Computed values

formula; case; functional; product-state bond length of the newly formed Mn–N bond [Å]
β-Si3N4(0001) terminated with 6.0 NH2 and 6.0 NH groups per nm²; "reaction N-H* + Mn(iPr-amd)2 → N-Mn(iPr-amd)* + HiPr-amd (first ligand exchange; iPr-amd = N,N'-diisopropylacetamidinato), 1.50 nm² slab cell"; r2SCAN+rVV10; 2.04